Computed values

r2SCAN+rVV10 predicts that Sc4TlSe3 [P63/mmc, hexagonal] has a ΔH_f of -1.47 eV/atom.
r2SCAN+rVV10 gives BiTmTe3 [R3m, rhombohedral] a ΔH_f of -0.93 eV/atom.
r2SCAN+rVV10 gives Ti4N3 [P63mc, hexagonal] a ΔH_f of -1.80 eV/atom.
r2SCAN predicts that RuPuB2 [Pnma, orthorhombic] has a ΔH_f of -0.55 eV/atom.